DFT results

| Crystal | Symmetry | System | Functional | Remark | Isotropic ²⁷Al HFCC [MHz] | ²⁷Al dipolar hyperfine coupling b (A∥ = a_iso + 2b) [MHz] |
|---|---|---|---|---|---|---|
| α-Al2O3 | R-3c, #167 | P_{Al}, charge +1, spin 1/2, about C3 symmetry, nucleus: Al with 6 O at 1.84 to 1.96 Å, 3.17 Å from the atom with the most spin, mean of 3 alike | DD-PBE0 on HSE06 geometries | this charge is never the stable one; the isotropic part lacks core polarization | 3.20 | 0.58 |
| AlN | - | P_{Al}, charge -1, spin 1/2, about Cs symmetry, nucleus: Al with 4 N at 1.87 to 1.94 Å, 3.09 Å from the atom with the most spin, mean of 2 alike | PBEsol on HSE06 geometries | this charge is never the stable one; the isotropic part lacks core polarization | 7.87 | 0.68 |
| GaInO4Zn | P2/m, #10 | Al_{Ga}-N_{O} complex, Ga and Zn ordered in rows, charge +2, spin 1/2, on the O site with 2 Ga and 2 Zn at a mean 1.99 Å, about Cs symmetry, nucleus: Al with 4 O at 1.76 to 2.04 Å and 1 N at 1.85 Å, part of the defect, 1.85 Å from the atom with the most spin | HSE06 | the isotropic part lacks core polarization | -15.0 | 0.90 |
| α-quartz O2Si | P3221, #154 | Al_{Si}-N_{O} complex, charge 0, spin 1, about C1 symmetry, nucleus: Al with 3 O at 1.69 to 1.70 Å and 1 N at 1.93 Å, part of the defect, 1.93 Å from the atom with the most spin | PBEsol on HSE06 geometries | the isotropic part lacks core polarization | -15.5 | 1.05 |
| diamond cubic Si | Fd-3m | Al on Si's site next to a vacancy of Si, charge -1, spin 1, about D3d symmetry, nucleus: Al with 6 Si at 2.74 to 2.76 Å, part of the defect, 2.74 Å from the atom with the most spin | DD-PBE0 on HSE06 geometries | the ground state is unsure; the isotropic part lacks core polarization | -50.6 | 0.53 |